DFT results

We ran PET-OMat-S (machine-learned potential) on cubic Sb2Sn3 [#224] (under biaxial strain of +2% in the (001) plane, other dimensions fixed) and found that its energy relative to the unstrained cell is 4.927 meV/atom and its mean in-plane stress, positive in tension is 1.005 GPa.
When CsBiF4 [R-3m] (+2.25% shear strain between [0001] and [1-100]) is calculated with DFT-PBEsol, the energy relative to the unstrained cell is 0.602 meV/atom and the shear stress is 0.431 GPa.
We ran PET-OMAD-S (machine-learned potential) on rock-salt sodium hydride (-0.75% isotropic strain within the (001) plane) and found that its energy relative to the unstrained cell is 0.255 meV/atom and its mean in-plane stress, positive in tension is -0.397 GPa.
We ran rev-vdW-DF2 on monoclinic Al3B5N8 [#5] (+3% isotropic strain within the (100) plane) (remark: doubtful) and found that its energy relative to the unstrained cell is 28.83 meV/atom.
When orthorhombic Al3Cu2 [#71] (+0.8% [100] uniaxial strain) is calculated with EAM (force field), the energy relative to the unstrained cell is 0.558 meV/atom and the uniaxial stress, positive in tension is 1.701 GPa.
We ran DFT (r2SCAN) on hexagonal LaPt5 [#191] (+1.6% [1-100] uniaxial strain) and found that its energy relative to the unstrained cell is 2.755 meV/atom and its uniaxial stress, positive in tension is 2.825 GPa.
When beta-gallium(III) oxide [#12] (-1.5% isotropic strain within the (010) plane) is calculated with DFT-PBEsol, the energy relative to the unstrained cell is 5.526 meV/atom and the mean in-plane stress, positive in tension is -5.325 GPa.
We ran PBEsol+U on FePI [Pmn21] (+1% uniaxial strain along [010]) and found that its energy relative to the unstrained cell is 0.636 meV/atom and its uniaxial stress, positive in tension is 1.205 GPa.
We ran DFT (r2SCAN) on rhombohedral N5Nb2Ti2Zr [#160] (-3.6% axial strain along [0001] at fixed cross-section) and found that its energy relative to the unstrained cell is 20.12 meV/atom and its uniaxial stress, positive in tension is -17.02 GPa.
We ran PET-OMAD-S (machine-learned potential) on monoclinic C2TaTi [#12] (+2.25% axial strain along [001] at fixed cross-section) and found that its energy relative to the unstrained cell is 7.360 meV/atom and its uniaxial stress, positive in tension is 9.978 GPa.
We ran revPBE+D3(BJ) on 1T-tin(IV) selenide [#164] (+1.2% isotropic strain within the (0001) plane) and found that its energy relative to the unstrained cell is 2.398 meV/atom and its mean in-plane stress, positive in tension is 1.276 GPa.
We ran DFT-PBE on monoclinic palladium diantimonide (PdSb2) [#15] (-3.6% isotropic strain within the (001) plane) and found that its energy relative to the unstrained cell is 21.81 meV/atom and its mean in-plane stress, positive in tension is -3.669 GPa.